Calculated properties

compound, system, theory, remark, harmonic vibrational frequency (intensity-weighted average) [cm⁻¹]
Q³ α-cristobalite SiO₂(101) surface (4.9 SiOH nm⁻²), "band of the Si-O stretch of OH bonded to Si (mixed with the motion of the slab's own bonds; bend of OH bonded to Si; the higher in wavenumber of 2 such; 8 modes per cell) at the reacting site before the step O-MoOCl3* + H → O-MoOCl2* + HCl (earlier: MoOCl4 binds at O-H and loses Cl as HCl), 1.6 nm² cell", DFT-PBEsol, such values missed their lab check in r2SCAN+rVV10, 938